Task: estimate the r2SCAN+rVV10 result for TlAgTe (Pnma).
Answer: minimum swap energy ΔE$_{swap}$ over pairs of unlike atoms 1.29 eV

Task: estimate the DFT-r2SCAN result for sodium lanthanum sulfide (I4$_1$/amd).
Answer: minimum swap energy ΔE$_{swap}$ over pairs of unlike atoms 0.66 eV

Task: estimate the r2SCAN+rVV10 result for Cu$_2$ZrTe$_3$ (C2/m).
Answer: minimum swap energy ΔE$_{swap}$ over pairs of unlike atoms 2.01 eV

Task: estimate the r2SCAN+rVV10 result for Ag$_3$NbTe$_4$ (P$\bar{4}$3m).
Answer: minimum swap energy ΔE$_{swap}$ over pairs of unlike atoms 2.41 eV

Q: What does DFT-r2SCAN give for Ag2WS4 (I-42m)?
A: The minimum swap energy ΔE$_{swap}$ over pairs of unlike atoms is 2.74 eV.

Q: What does DFT-r2SCAN give for Ag2GeS3 (Cmc21)?
A: The minimum swap energy ΔE$_{swap}$ over pairs of unlike atoms is 2.39 eV.

Q: What does DFT-r2SCAN give for Ag$_2$CdIn$_2$S$_5$ (P2$_1$)?
A: The minimum swap energy ΔE$_{swap}$ over pairs of unlike atoms is 0.12 eV.